ordered Zr0.5Ti0.5NbSi4 (C222, No. 21) was studied in PET-OMat-S (machine-learned potential), where its S-wave velocity of the polycrystalline material equals 4.765 km s⁻¹ and its Debye temperature derived from elastic moduli equals 634.0 K.

ordered Zr0.75Ti0.25PtPd2 (I4/mmm, No. 139) was studied in GGA-PBEsol, where its S-wave velocity of the polycrystalline material equals 2.811 km s⁻¹ and its Debye temperature derived from elastic moduli equals 375.1 K.